delafossite LaCuO$_2$ by hybrid DFT (HSE06) → calculated band gap 3.90 eV
ZnSiN$_2$ in #156, +2% biaxial strain in the (0001) plane, other dimensions held by HSE06@PBE → calculated band gap 2.02 eV
zinc-blende InP in F-43m by GW (G0W0@LDA) → calculated band gap 1.24 eV; vs expt.: band gap = 1.34 eV (zincblende, 300 K)
cubic ZnS by hybrid DFT (HSE06) → calculated band gap 3.48 eV; vs expt.: band gap = 3.7 eV (sphalerite, 0 K)
3R-CuAlO$_2$, at 12 GPa by vdW-DF → calculated band gap 2.03 eV
TiVGe2 in P4/mmm by PBEsol+SOC → calculated band gap 0.00 eV
MgZn$_2$S$_3$ in #119 by DFT-PBE → calculated band gap 2.25 eV
ordered Cd$_{0.5}$Hg$_{0.5}$Te in #115 by r2SCANh → calculated band gap 0.84 eV
griceite (LiF), at 3 GPa by WC → calculated band gap 9.18 eV; vs expt.: LiF (Fm-3m) at ambient pressure: band gap = 13.7 eV (single crystal, direct)
NaNCSe in R3m by PBE0 → calculated band gap 4.89 eV
ordered AlP$_{0.75}$As$_{0.25}$ in #115 by DFT-PBE → calculated band gap 1.42 eV
alpha-GeTe, at 4 GPa by B3PW91 → calculated band gap 0.95 eV; vs expt.: GeTe (R3m) at ambient pressure: optical gap = 0.8 eV (crystalline, approximate absorption edge, probably Burstein-shifted above the true gap)
ordered Li$_2$Se$_{0.5}$S$_{0.5}$ in #166, 1 + 1 superlattice by HSE06@PBE → calculated band gap 3.82 eV
tetragonal PbTiO$_3$ in #99, -1% biaxial strain in the (001) plane by GW (G0W0@LDA) → calculated band gap 3.29 eV
antifluorite Rb$_2$Te, -2% uniaxial strain along [001] by DFT (r2SCAN) → calculated band gap 2.28 eV; vs expt.: unstrained Rb2Te (phase not stated): band gap = 3.3 eV
w-AlN by GW (G0W0@PBEsol) → calculated band gap 5.78 eV; vs expt.: band gap = 6.0 eV (wurtzite, 300 K)